Calculated properties

Crystal	Space group	System	Functional	Remark	Result
hydroxylated monoclinic HfO$_{2}$(-111) surface (2.3 terminal OH/nm², 2.3 bridging OH/nm²)	-	O atom (in C6H15O3Ti; bonded to C and Ti, and to Hf of the surface) of the adsorbed product of the step O-Ti(OiPr)3* + H2O → O-Ti(OH)(OiPr)2* + iPrOH (earlier: Ti(OiPr)4 binds at O-H and loses OiPr as iPrOH), areal coverage of 0.76 per square nanometer	r²SCAN+rVV10	the product may have lower forms	length of the O–C bond 1.45 Å; length of the O–Ti bond 1.93 Å; r(O_ads–Hf_surf) 2.24 Å; height along the surface normal, measured from the adsorbate-free slab's topmost heavy atom 0.4 Å
hydroxylated (-111) face of monoclinic-phase ZrO$_{2}$ bearing 4.5 bridging OH groups per square nanometer	-	O atom (bonded to C and Si) of intact adsorbed Si(OEt)4, areal coverage of 0.75 per square nanometer	r²SCAN+rVV10	a bond of the surface opens	length of the O–C bond 1.41 Å; length of the O–Si bond 1.69 Å; height along the surface normal, measured from the adsorbate-free slab's topmost heavy atom 2.6 Å
Cu(111) (clean surface)	-	O atom (in C4O4W; bonded to C; one of 4 alike) of the adsorbed product of the step W(CO)5* → W(CO)4* + CO* (earlier: W(CO)6 dissociates at its bond to CO), areal coverage of 1.14 per square nanometer	r²SCAN+rVV10	the product may have lower forms	length of the O–C bond 1.16 Å; height along the surface normal, measured from the adsorbate-free slab's topmost heavy atom 3.0 Å
hydroxyl-terminated bixbyite In$_{2}$O$_{3}$(111) with 3.4 bridging OH groups per square nanometer	-	O atom (in CHO2; bonded to C, and to In of the surface; accepting an H bond from O; one of 2 alike) of reacted HCOOH (split into CHO2 (on In) and H (on O)), areal coverage of 0.56 per square nanometer	r²SCAN+rVV10	other products may be lower	length of the O–C bond 1.27 Å; r(O_ads–In_surf) 2.29 Å; H···A hydrogen-bond length (accepted from O) 1.75 Å; height along the surface normal, measured from the adsorbate-free slab's topmost heavy atom 0.5 Å
amorphous InGaZnO$_{4}$ surface at a coverage of 6.9 OH per nm²	-	O atom (in C4H11O3Si; bonded to C and Si) of the adsorbed product of the step O-Si(OEt)3* + H2O → O-Si(OH)(OEt)2* + EtOH (earlier: Si(OEt)4 binds at O-H and loses OEt as EtOH), areal coverage of 0.86 per square nanometer	r²SCAN+rVV10	one small patch, and a learned potential made the glass; the surface is metastable, as it has a lower form; the product may have lower forms	length of the O–C bond 1.43 Å; length of the O–Si bond 1.63 Å; height along the surface normal, measured from the adsorbate-free slab's topmost heavy atom 1.7 Å
C (carbon)	Fd-3m, no. 227	Ge-O pair (Ge$_{\mathrm{C}}$–O$_{\mathrm{C}}$), charge state -2, Cs symmetry	r2SCAN	-	O–C bond length at the defect 1.256 Å; net μ$_{spin}$ 0 Bohr magnetons
hydroxylated α-Al$_{2}$O$_{3}$ (0001) facet with bridge-bonded OH at a surface concentration of 15.3/nm²	-	O atom (in C4H10O2Sb; bonded to C and Sb; accepting an H bond from O; one of 2 alike) of the adsorbed product of the step O-H* + Sb(OEt)3 → O-Sb(OEt)2* + EtOH, areal coverage of 0.73 per square nanometer	r²SCAN+rVV10	the product may have lower forms	length of the O–C bond 1.43 Å; length of the O–Sb bond 2.01 Å; H···A hydrogen-bond length (accepted from O) 1.76 Å; height along the surface normal, measured from the adsorbate-free slab's topmost heavy atom 2.3 Å
α-cristobalite SiO$_{2}$(101) slab with single (Q3) silanols at a coverage of 4.9 nm⁻²	-	O atom (in C7H17HfN2O2; bonded to C and Hf; one of 2 alike) of the adsorbed product of the step O-Hf(NEtMe)3* + HCOOH → O-Hf(NEtMe)2(O2CH)* + HNEtMe (earlier: Hf(NEtMe)4 binds at O-H and loses NEtMe as HNEtMe), areal coverage of 0.61 per square nanometer	r²SCAN+rVV10	the product may have lower forms	length of the O–C bond 1.27 Å; length of the O–Hf bond 2.23 Å; height along the surface normal, measured from the adsorbate-free slab's topmost heavy atom 2.8 Å
4H-silicon carbide	-	Ga-O pair (Ga$_{\mathrm{Si}}$–O$_{\mathrm{i}}$), 4H polytype, charge state 0, point group Cs	HSE06 at r²SCAN's lattice	-	O–C bond length at the defect 1.353 Å
bare NiSi(010), in the setting Pnma, whose b is the shortest axis	-	O atom (bonded to C, and to Si of the surface) of intact adsorbed dicobalt hexacarbonyl tert-butylacetylene, coverage 0.44 per nm²	r²SCAN+rVV10	the thin slab distorts; the surface is metastable, as it has a lower form; partly dissociated, with a bond stretched by over 18%; a bond of the surface opens	length of the O–C bond 1.27 Å; r(O_ads–Si_surf) 1.78 Å; height along the surface normal, measured from the adsorbate-free slab's topmost heavy atom 1.5 Å
bare, distorted (100) surface of cubic TaN	-	O atom (in CH3O; bonded to C, and to Ta of the surface) of reacted SiMe3(OMe) (split into C3H9Si (on N) and CH3O (on Ta)), areal coverage of 0.65 per square nanometer	r²SCAN+rVV10	the thin slab distorts; the surface is metastable, as it has a lower form; other products may be lower	length of the O–C bond 1.39 Å; r(O_ads–Ta_surf) 1.95 Å; height along the surface normal, measured from the adsorbate-free slab's topmost heavy atom 1.5 Å
hydroxylated hexagonal La2O3(0001), with 10.0 OH per nm²	-	O atom (in C3H8AlO2; bonded to C and Al; accepting 2 H bonds from O) of the adsorbed product of the step O-AlMe(OiPr)* + H2O → O-Al(OH)(OiPr)* + CH4 (earlier: AlMe2(OiPr) monomer binds at O-H and loses Me as CH4), coverage 0.83 per nm²	r²SCAN+rVV10	one of several forms of this termination; the surface is metastable, as it has a lower form; the product may have lower forms	length of the O–C bond 1.43 Å; length of the O–Al bond 1.77 Å; min. accepted H-bond length (H···A, donor O) 2.13 Å; height along the surface normal, measured from the adsorbate-free slab's topmost heavy atom 1.3 Å
hydroxylated wurtzite ZnO(10-10), with 3.0 terminal OH, 3.0 bridging OH and 3.0 H$_{2}$O per nm² of surface	-	O atom (in C5HF6O2; bonded to C, and to Zn of the surface) of reacted hexafluoroacetylacetone (enol) (split into C5HF6O2 (on Zn) and H (on O)), areal coverage of 0.75 per square nanometer	r²SCAN+rVV10	other products may be lower	length of the O–C bond 1.26 Å; r(O_ads–Zn_surf) 2.19 Å; height along the surface normal, measured from the adsorbate-free slab's topmost heavy atom 0.2 Å
bare AlN(10-10)	-	O atom (bonded to C, and to Al of the surface) of intact adsorbed hexafluoroacetylacetone (enol), coverage 1.08 per nm²	r²SCAN+rVV10	at best metastable, as a reacted form is lower	length of the O–C bond 1.32 Å; r(O_ads–Al_surf) 1.79 Å; height along the surface normal, measured from the adsorbate-free slab's topmost heavy atom 1.7 Å